Calculated properties

## Pb₆SSe₃Te₂ in #6, neutral Se antisite on the Pb site (site 2 of 6), 24-atom supercell, elemental reference states
GGA-PBEsol results
formation energy E_f: 1.9 eV

## monoclinic hafnia in #14, neutral O vacancy (4-fold site), 24-atom supercell, O-rich conditions
MACE-MPA-0+D3(BJ) (machine-learned potential) results
formation energy E_f: 6.8 eV

## ordered Hf₀.₅Zr₀.₅ in #166, neutral Hf vacancy, 32-atom supercell, Zr-rich conditions
GGA-PBE results
remark: doubtful: it includes the strain energy of another functional's geometry
formation energy E_f: 1.9 eV

## zincblende gallium phosphide, neutral native Ga interstitial, 32-atom supercell, P-rich conditions
GGA-PBE results
formation energy E_f: 4.7 eV

## NbSbO5 in Cc, neutral O vacancy (next to 1 Nb and 2 Sb), 28-atom cell, from the pure elements
optB88-vdW results
remark: doubtful: it includes the strain energy of another functional's geometry
formation energy E_f: 3.2 eV

## ordered Ge₂.₅Si₀.₅N₄ in #82, neutral Cu at an interstitial site, 28-atom supercell, elemental reference states
SevenNet-l3i5 (machine-learned potential) results
formation energy E_f: 4.1 eV

## TaNb2HfC3 in R3m, neutral Hf vacancy, 28-atom cell, from the pure elements
GGA-PBEsol results
remark: doubtful: it includes the strain energy of another functional's geometry
formation energy E_f: 4.3 eV

## PbCdI4 in P3m1, neutral Cd-on-Pb antisite, 24-atom cell, from the pure elements
PBE+D3(BJ) results
formation energy E_f: 0.2 eV

## Ga₃InP₃As in #156, neutral Ga antisite on the As site, 32-atom supercell, elemental reference states
PET-OMAD-S (machine-learned potential) results
formation energy E_f: 1.9 eV

## Lu2TaNbO8 in P2, neutral Nb-on-Lu antisite (site 2 of 2), 24-atom cell, from the pure elements
PET-OMat-S (machine-learned potential) results
formation energy E_f: 5.4 eV

## selenium in #152, neutral vacancy, 27-atom supercell, elemental reference states
PBE+D3(BJ) results
remark: doubtful: it includes the strain energy of another functional's geometry
formation energy E_f: 1.3 eV

## cubic perovskite strontium lithium hydride, neutral Li vacancy, 40-atom supercell, elemental reference states
optB88-vdW results
remark: doubtful: it includes the strain energy of another functional's geometry
formation energy E_f: 3.2 eV

## Al₂GaP₂As in #1, neutral P vacancy (site 2 of 4), 24-atom supercell, elemental reference states
WC results
remark: doubtful: it includes the strain energy of another functional's geometry
formation energy E_f: 3.7 eV

## Al₂GaInN₄ in #6, neutral Ga antisite on the Al site (site 1 of 2), 32-atom supercell, elemental reference states
r²SCAN results
remark: doubtful: it includes the strain energy of another functional's geometry
formation energy E_f: 2.1 eV

## ordered Hf₀.₅Zr₀.₅O₂ in #65, neutral Hf vacancy, 24-atom supercell, elemental reference states
GGA-PBEsol results
formation energy E_f: 15.4 eV

## CdPbTe₂ in #166, neutral Cd antisite on the Pb site, 28-atom supercell, elemental reference states
GGA-PBE results
remark: doubtful: it includes the strain energy of another functional's geometry
formation energy E_f: -0.1 eV